Computed values

PBE run on defect chalcopyrite ZnGa2Te4 (space group I-4), neutral Ga vacancy (site 2 of 2), 35-atom cell finished: total spin magnetic moment of the cell = 1 μB, maximum local spin moment = 0.192 μB
SevenNet-0 (machine-learned potential) run on hexagonal Ni2HfSb (space group P63/mmc) finished: ΔEf = -0.5 eV/atom